Simulation summary

formula; case; functional; remark; transition-state energy (relative to the separated reactants) [eV]; shift of the transition-state energy by the inhibitor (inhibited less uninhibited surface, each at its best site) [eV]
bare ruthenium(0001); "reaction Ta(NMe2)5 → Ta(NMe2)4* + NMe2* (Ta(NMe2)5 = pentakis(dimethylamido)tantalum) at a full inhibitor layer of acetic acid (bound by AcOH → C2H3O2* + ½ H2; 7.6 per nm²), 1.57 nm² surface unit cell"; r²SCAN+rVV10; "not checked against measurements; a surface atom is drawn up, over an unknown barrier; its electronic state is in doubt; the top may be a constrained point on the way into the layer"; 5.38; 7.70